{"compound": "the reaction N2H4* + Cl* → NH2NH* + HCl* on Mo(321)", "method": "optB88-vdW//rev-vdW-DF2", "remark": "the same calculation in rev-vdW-DF2 missed its lab check; only an estimate, as no saddle converged", "activation energy relative to the separately adsorbed reactants [eV]": 2.02}